Simulation summary

| Compound | Symmetry | Case | Theory | Remark | Result |
|---|---|---|---|---|---|
| OII-HfO$_{2}$ | - | Pd dopant on a Hf site, 1-in-8 replacement | HSE06 | - | lattice constant a 5.652 Å; b-axis length 3.305 Å; cell length c 6.423 Å; average nearest-neighbor distance at the 9-coordinate dopant site 2.336 Å; relative change in mean atomic volume 0.972 % |
| TiAl3-type Pd3In | I4/mmm | Ag substituting for In, 1 in 8 | r2SCAN | - | lattice constant a 4.111 Å; cell length c 7.537 Å; average nearest-neighbor distance at the 12-coordinate dopant site 2.827 Å; relative change in mean atomic volume -0.404 % |
| Ag1 Ba1 Tb1 Te3 | Cmcm, no. 63 | neutral vacant Ag site, periodic cell with 36 atoms | PBEsol | not the ground state; doubtful | total spin moment m$_{s}$ of the cell 36.25 μ_B; maximum local spin moment 5.846 μ_B |
| SrTaF7 | P21/m | (010) surface, 14.4 Å film | LDA | - | electron affinity χ 4.15 eV |
| ordered W$_{1.5}$Mo$_{0.5}$C | P2/m, no. 10 | neutral vacant W site (site 1 of 3), 36-atom supercell, elemental reference states | r²SCAN+D3(BJ) | - | formation energy 2.28 eV |
| LaZn3In | C2/m | Ga substituting for Zn (4-fold site), 1 in 18 | vdW-DF2 | - | density of states within about 0.4 eV of the Fermi energy 0.459 states/eV per atom |
| Ag1 Pd3 S4 | P4$_{2}$/m, no. 84 | N dopant on a S site, 1-in-16 replacement | PBEsol | - | substitutional energy 2.94 eV |
| Ni1 Sc1 Zn3 | Pm$\bar{3}$m, no. 221 | neutral antisite Zn on the Ni sublattice, periodic cell with 30 atoms | mTASK | - | density of states within about 0.4 eV of the Fermi energy 0.400 states/eV per atom |
| Pd8 W1 | I4/mmm, no. 139 | - | SG4 | doubtful: it includes the strain energy of another functional's geometry | formation energy -0.13 eV atom⁻¹ |
| O1 S1 Y1 | Cmce, no. 64 | neutral Cu interstitial, periodic cell with 36 atoms | PBEsol | doubtful: it relaxed to a cell whose proportions differ from the given one's by over 8% | calculated HOMO-LUMO energy gap ΔE$_{HL}$ 0.000 eV |
| Al1 Mo2 W3 | Cm, no. 8 | - | PBEsol | - | density of states within about 0.4 eV of the Fermi energy 0.564 states/eV per atom; Voigt–Reuss–Hill shear modulus 122.0 GPa; Hill Young's modulus E$_{H}$ 316.5 GPa; ω$_{max}$(Γ) of the simulation cell 329.0 cm^-1; mixing enthalpy with respect to C2/m Mo$_{5}$Al and C2/m W$_{5}$Al -15.13 meV per atom; Poisson's ratio from the Hill-averaged bulk and shear moduli 0.297 |
| As1 Sb2 Sc4 Te1 | P2/m, no. 10 | - | HSE12s | - | density of states within about 0.4 eV of the Fermi energy 0.267 states/eV per atom |
| B2 Ti2 W1 | P4/mbm, no. 127 | - | PBEsol | - | c$_{33}$ 423.5 GPa; c$_{44}$ 187.4 GPa; Poisson's ratio from the Hill-averaged bulk and shear moduli 0.208; longitudinal sound speed in the polycrystalline material 7.376 km/s; polycrystalline shear wave velocity 4.481 km/s; elastic Debye temperature θ$_{D}$ 657.4 K |
| Sc2 Si1 Te1 | R$\bar{3}$m, no. 166 | As dopant on a Si site, 1-in-7 replacement | PBEsol | - | density of states within about 0.4 eV of the Fermi energy 0.254 states/eV per atom |
| Ag3 Ge1 Si2 Y3(10$\bar{1}$0) surface | P$\bar{6}$2m, no. 189 | 18.1 Å thin film | PBEsol | - | surface formation energy 1.66 J m⁻² |
| ordered Si$_{0.5}$Sn$_{0.5}$ | P3m1, no. 156 | P dopant on a Sn site (site 1 of 4), 1-in-16 replacement | optB88-vdW | doubtful: the moment doesn't fit the electron count, so bands are partly filled on this k-mesh | total spin moment m$_{s}$ of the cell 0.632 μ_B; maximum local spin moment 0.049 μ_B |